Simulation summary

formula & symmetry & case & theory & remark & result \\
\hline
m-VLaO4 & - & - & HSE06 & - & E_f -3.1 eV atom⁻¹ \\
K2HgSnSe4 & I-42m & neutral Se vacancy, 32-atom cell, from the pure elements & PET-OMat-S+D3(BJ) (machine-learned potential) & - & energy of formation 1.3 eV \\
Au2Mg4Ca & P4_2/mnm & Na substituting for Ca, 1 out of 4 & r2SCAN & - & lattice parameter a 8.350 angstrom; length of lattice vector c 4.413 angstrom; mean dopant-site bond length (CN = 18) 3.588 angstrom; per-atom volume change ΔV/V0 0.277 % \\
CuSr & - & slab cut parallel to the (11-20) plane, ≈8 Å thick, Cu → Li substitution at the outermost Cu sites & HSE06 & - & calculated band-gap energy 0.0 eV \\
SnHfMg4O8 & F-43m & neutral interstitial Li, periodic cell with 28 atoms & PBEsol & - & calculated maximum bandgap in the neighbourhood of the Fermi energy 2.423 eV; calculated gap between the highest occupied and lowest unoccupied levels 0.000 eV \\
stibnite Sb2S3 & Pnma & V substituting for Sb (3-fold site), 6.25% V & rVV10 & - & total spin moment ms of the cell 2 μB; maximum site-projected spin moment 1.755 μB \\
SnTiZrS6 & - & 2D form & r2SCAN & - & CBM depth below vacuum 6.0 eV \\
TiP2O6F2 & P-3m1 & 2D form, 3 ML & HSE06+D3 & - & calculated band-gap energy 4.1 eV \\
Al5Ti (100) & C2/m & 11.7 Å slab & r2SCAN & - & mean distance to the closest neighbouring atom 2.759 angstrom; slab thickness d between the centres of the outermost atoms 9.338 angstrom; shortest interatomic distance 2.736 angstrom \\
AlNi4Ge & Pmc2_1 & neutral Ni vacancy (next to 3 Al, 2 Ge and 8 Ni), periodic cell with 24 atoms & HSE06 & - & average DOS within approximately ±0.4 eV of the Fermi level 0.305 states/eV per atom \\
CdMg3Zn2O6 & Cm & - & r2SCAN & - & E_f -2.2 eV atom⁻¹ \\
Ni8Zr3HfMg4 & I4/mmm & - & PET-OMat-S (machine-learned potential) & - & volume per atom 15 Å³ per atom \\
W2NbS3Se3 & P3m1 & neutral S vacancy (site 3 of 3), relative to the pure elements, supercell of 36 atoms & LDA & doubtful: it includes the strain energy of another functional's geometry & energy of formation 4.3 eV \\
Sr3CaAl8 & R3m & K substituting for Sr (next to 12 Al, 3 Ca and 1 Sr), 1 in 12 & r2SCAN & - & average DOS within approximately ±0.4 eV of the Fermi level 0.494 states/eV per atom \\
La2InGa & Fm-3m & (110) surface, 13.5 Å film & r2SCAN+D3(BJ)-ATM & - & calculated band-gap energy 0.0 eV \\
CuRuYLa & F-43m & - & optB86b-vdW & doubtful: it includes the strain energy of another functional's geometry & E_f -0.2 eV atom⁻¹ \\